{"compound": "arsenic selenide", "space_group": "C2/m, No. 12", "system": "P-on-Se substitution (PSe), Wyckoff position 4i, 3-fold coordinated by As, average bond length 2.64 Å", "method": "DD-RSH-CAM", "d_NN(P–Se) at q = +1 [Å]": 2.31, "distance of the P atom from the lattice site, charge +1 [Å]": 0.81, "d_NN(P–As) at q = -1 [Å]": 2.37, "distance of the P atom from the lattice site, charge -1 [Å]": 0.24}